Q: What does HSE06 give for Na_i in beta-MoSi2 (P6222)?
A: The shortest Na–Si bond length, q = +1 is 2.23 angstrom and the shortest Na–Si bond length, q = 0 is 2.26 angstrom.